First-principles data

NiCu3(010) [Pmmm], NiCu-terminated, with 2 Cu beneath; r²SCAN; work function Φ 4.82 eV